[r²SCAN+rVV10] α-cristobalite SiO2(101) with 4.9 single silanols per nm², etch step (*O)SiF3 + HF(g) → *OH + SiF4(g) (HF breaking the last Si-O back bond; once the site has reacted with 2 HF), 1.63 nm² cell: ZPE(TS) − ZPE(adsorbed state) = -0.09 eV, zero-point correction to the apparent activation barrier, measured from the separated reactants = -0.01 eV, change in zero-point energy on adsorption, before reaction = 0.09 eV, ZPVE correction to ΔE_rxn (separated products relative to separated reactants) = 0.08 eV
[r²SCAN+rVV10] otherwise clean pseudomorphic Si₀.₅Ge₀.₅(001)-2×1 on Si (−2.0% in-plane strain), reaction SiH2CH3* → SiH2* + CH3* (decomposition of an adsorbed fragment; the group's CH3 moves to a surface Si atom that is three or more bonds from its site, and its Si atom bonds to a surface Ge atom that is two bonds from its site) at the two atoms of one dimer (Si-SiH2CH3 and Si-H), in-plane supercell area 2.36 nm² (remark: one random arrangement of the alloy): ZPE correction to the activation barrier, measured from the start of the path = -0.05 eV
[r²SCAN+rVV10] Si(111) with one H on each top Si atom, etch step (*Si)GeBr3 → *SiBr + GeBr2(g) (GeBr2 leaving), 1.15 nm² slab cell: ΔE_ZPE for the activation barrier = -0.02 eV, zero-point energy correction to the reaction energy, products separated = -0.03 eV
[r²SCAN+rVV10] H-terminated Ge(100)-(2×1) (one H per dimer atom), etch step (*Ge)2(*GeH)GeF + HF(g) → (*Ge)(*GeH)GeF2 + *GeH (HF breaking the Ge-Ge back bond), A_cell = 1.28 nm²: ΔE_ZPE, adsorbed reactant to TS = -0.14 eV, ZPE(TS) − ZPE(separated reactants) = -0.06 eV, vibrational zero-point correction to ΔE_ads of the unreacted molecule = 0.08 eV, ΔZPE of reaction, from isolated reactants to product = 0.00 eV